MACE-MPA-0 (machine-learned potential) run on Sc2MnGa (P4/mmm) finished: elastic modulus C44 = 55.43 GPa, Poisson's ratio (Voigt–Reuss–Hill average) = 0.186, v_L (polycrystal) = 4.817 km/s, S-wave velocity of the polycrystalline material = 2.993 km/s, θ_D from the mean sound velocity = 373.4 K